1. triclinic CsTe2Se (P-1, no. 2): r²SCAN+rVV10 electrons per atom (filled shells, Cs 5p) 6.0, band centre from the valence band top (filled shells, Cs 5p) -8.92 eV, electrons per atom (filled shells, Te 5s) 1.9, band centre from the valence band top (filled shells, Te 5s) -11.10 eV, electrons per atom (filled shells, Te 5p) 4.2, band centre from the valence band top (filled shells, Te 5p) -2.75 eV
2. Li3CuF7 (Cm): DFT-r2SCAN electrons per atom (filled shells, Cu 3d) 8.6, band centre from the valence band top (filled shells, Cu 3d) -4.05 eV, electrons per atom (filled shells, F 2p) 5.6, band centre from the valence band top (filled shells, F 2p) -2.02 eV
3. orthorhombic BiIn2Se4 (Imma, no. 74): r²SCAN+rVV10 electrons per atom (filled shells, Se 4p) 4.5, band centre from the Fermi level (filled shells, Se 4p) -3.66 eV
4. triclinic Sc2Te2S2O13 (P-1, no. 2): DFT-r2SCAN electrons per atom (filled shells, Sc 3d) 1.1, band centre from the valence band top (filled shells, Sc 3d) -3.45 eV, electrons per atom (filled shells, Te 5s) 1.4, band centre from the valence band top (filled shells, Te 5s) -7.66 eV, electrons per atom (filled shells, Te 5p) 1.9, band centre from the valence band top (filled shells, Te 5p) -3.84 eV
5. orthorhombic Cu6Au5Si (Immm, no. 71): DFT-r2SCAN electrons per atom (filled shells, Cu 3d) 9.8, band centre from the Fermi level (filled shells, Cu 3d) -2.97 eV, electrons per atom (filled shells, Au 5d) 9.8, band centre from the Fermi level (filled shells, Au 5d) -4.78 eV, electrons per atom (filled shells, Si 3p) 3.4, band centre from the Fermi level (filled shells, Si 3p) -4.38 eV
6. orthorhombic AuCrGeSe3 (Cmcm, no. 63): DFT-r2SCAN electrons per atom (filled shells, Ge 4p) 2.1, electrons per atom (filled shells, Se 4p) 4.5, band centre from the valence band top (filled shells, Se 4p) -3.33 eV
7. monoclinic Cs3AcSb2Te6 (C2/m, no. 12): r²SCAN+rVV10 electrons per atom (filled shells, Cs 5p) 6.0, band centre from the valence band top (filled shells, Cs 5p) -8.65 eV, electrons per atom (filled shells, Ac 6d) 1.9, electrons per atom (filled shells, Ac 5f) 0.4, band centre from the valence band top (filled shells, Ac 5f) -2.76 eV, electrons per atom (filled shells, Sb 5s) 2.0
8. cubic Eu6In2NH (Fm-3m, no. 225): r²SCAN+rVV10 electrons per atom (filled shells, In 5p) 2.2, band centre from the Fermi level (filled shells, In 5p) -1.01 eV, electrons per atom (filled shells, N 2p) 3.9, band centre from the Fermi level (filled shells, N 2p) -3.01 eV, electrons per atom (filled shells, H 1s) 1.2, band centre from the Fermi level (filled shells, H 1s) -4.67 eV
9. monoclinic Y3RhTe (P21/m, no. 11): r²SCAN+rVV10 electrons per atom (filled shells, Te 5p) 4.6, band centre from the Fermi level (filled shells, Te 5p) -3.79 eV
10. orthorhombic SrCaZnSbAs (Cmc21, no. 36): r²SCAN+rVV10 electrons per atom (filled shells, Zn 3d) 10, band centre from the valence band top (filled shells, Zn 3d) -7.36 eV, electrons per atom (filled shells, Sb 5s) 1.8, band centre from the valence band top (filled shells, Sb 5s) -9.05 eV, electrons per atom (filled shells, Sb 5p) 4.8, band centre from the valence band top (filled shells, Sb 5p) -1.93 eV
11. tetragonal CsRbCl2F8 (I-4, no. 82): DFT-r2SCAN electrons per atom (filled shells, F 2p) 5.4, band centre from the valence band top (filled shells, F 2p) -2.88 eV
12. orthorhombic Lu3TaO7 (Pnma, no. 62): DFT-r2SCAN electrons per atom (filled shells, Lu 5d) 1.1, band centre from the valence band top (filled shells, Lu 5d) -2.76 eV, electrons per atom (filled shells, Lu 4f) 14, band centre from the valence band top (filled shells, Lu 4f) -2.00 eV, electrons per atom (filled shells, Ta 5d) 2.3, band centre from the valence band top (filled shells, Ta 5d) -4.40 eV